compound & case & functional & remark & isotropic ⁶⁹Ga hyperfine coupling a [MHz] & axial ⁶⁹Ga hyperfine coupling b (A∥ = a + 2b) [MHz] \\
\hline
α-GaN & Ga-site Ru, charge 0, spin 1/2, about Cs symmetry, nucleus: Ga with 4 N at 1.91 to 1.95 Å, 3.25 Å from the atom with the most spin, mean of 2 alike & r²SCAN on HSE06 geometries & the isotropic part lacks core polarization; in a test radical the isotropic part was over 25% off the all-electron value & 22.5 & 3.24 \\